PBEsol predicts that Sb substituting for Se in stannite Cu2CdGeSe4 (I-42m) (1 in 16) has a substitution energy of 1.27 eV. PBEsol gives the (001) surface of CsTl4I5 (Immm) (12.5 Å film) an electron affinity of 2.73 eV. rMS-RPBEl predicts that Pb substituting for Al in TaCo2Al (Fm-3m) (1 in 8) (remark: doubtful: it includes the strain energy of another functional's geometry) has a substitution energy of 2.80 eV. rev-vdW-DF2 predicts that a tantalum dopant on a zirconium site (Ta_{Zr}) in intermetallic Zr2PdAl (P4/mmm) (sublattice concentration 1/16) (remark: doubtful: it includes the strain energy of another functional's geometry) has a substitution energy of 0.72 eV. HSE12s predicts that the (110) facet of beryllium zinc sulfide BeZnS2 (Pmn2_1) (9.7 Å thick) has a theoretical smallest direct gap of 3.170 eV. MACE-MPA-0 (machine-learned potential) predicts that the (10-10) surface of CoNi2Ga6 (P-3m1) (13.8 Å film) has a surface energy of 1.20 J/m². r²SCAN gives the (10-10) facet of titanium silicide Ti2Si (P6_3/mmc) (11.4 Å thick) a work function of 4.11 eV. PBEsol predicts that intermetallic V2Rh3(001) surface (Immm) (13.7 Å thick) has a work function of 4.39 eV. optB86b-vdW predicts that a neutral zinc antisite on the scandium site (Zn_{Sc}) in scandium cadmium zinc oxide Sc4CdZnO8 (F-43m) (28 atoms/cell) has a theoretical widest gap near the Fermi level of 2.754 eV and a theoretical gap between filled and empty levels of 0.000 eV. HSE06 predicts that the (001) surface of NbIr (Pmma) (4.8 Å film) (remark: doubtful: it includes the strain energy of another functional's geometry) has a surface energy of 2.16 J/m². HSE06 predicts that a neutral As vacancy (site 2 of 3) in GaAl5As3Sb3 (Pm) (24-atom cell) (remark: doubtful: the moment doesn't fit the electron count, so bands are partly filled on this k-mesh) has a theoretical gap between filled and empty levels of 0.000 eV, a net spin moment of the cell of 0.750 μB and a largest spin moment on one atom of 0.057 μB. r²SCAN predicts that ordered ZrTe1.25S0.75 (Cm) (remark: doubtful: it includes the strain energy of another functional's geometry) has an energy of mixing from ZrTe2 and ZrS2 in the P63mc structure of 15.84 meV/atom. optPBE-vdW gives an antimony dopant on an indium site (Sb_{In}) in B1 InAs (sublattice concentration 1/27) (remark: doubtful) a density of states within about 0.4 eV of the Fermi level of 0.444 states/eV per atom. PBEsol gives the (110) surface of L10 CoNi (P4/mmm) (5.1 Å film) a net magnetic moment of 1.30 μB per atom. MACE-MPA-0 (machine-learned potential) predicts that a neutral vacant tin site (Va_{Sn}) (site 2 of 4) in ordered Sn0.25Ge0.6875Si0.0625 (P3m1) (48-atom supercell, referenced to the pure elements) has a formation energy of -0.38 eV. PBEsol gives intermetallic Mg4Sc5Ni(110) surface (P4/mmm) (9.0 Å thick) a density of states within about 0.2 eV of the Fermi level of 1.273 states/eV per atom, a spin polarisation near the Fermi level of 4.77 % and a largest spin moment on one atom of 0.116 μB.